Formula; Symmetry; System; Functional; Remark; Result
rhombohedral elemental bismuth; #166; under biaxial strain of +1.6% in the (11-20) plane; LDA; -; average DOS within approximately ±0.2 eV of the Fermi level 0.094 states/eV per atom
orthorhombic CoLaSr; #63; -; PBEsol+SOC; doubtful: the average over energy may be far from the value at the Fermi level itself, and can even change the other way; average DOS within approximately ±0.2 eV of the Fermi level 0.974 states/eV per atom
cubic AgGaSc2; #225; -; r2SCAN; doubtful: the average over energy may be far from the value at the Fermi level itself, and can even change the other way; average DOS within approximately ±0.2 eV of the Fermi level 0.627 states/eV per atom
orthorhombic GePtSi; #44; -; optB88-vdW; -; "average DOS within approximately ±0.2 eV of the Fermi level 0.512 states/eV per atom; average v_F 7.201 10⁵ m/s"
tetragonal In5Li; #123; -; r2SCAN; -; average DOS within approximately ±0.2 eV of the Fermi level 0.434 states/eV per atom
hexagonal C2N3Nb3Ta2; #187; -; PBEsol+SOC; -; average DOS within approximately ±0.2 eV of the Fermi level 0.434 states/eV per atom
delta-AuSn; -; uniaxial strain ∥ [11-20]: -0.5%; LDA (VWN); -; "average DOS within approximately ±0.2 eV of the Fermi level 0.329 states/eV per atom; average v_F 11.39 10⁵ m/s"
WC-type tantalum(IV) carbide; #187; -; GW (G₀W₀@PBEsol); -; "average DOS within approximately ±0.2 eV of the Fermi level 0.827 states/eV per atom; average v_F 3.637 10⁵ m/s"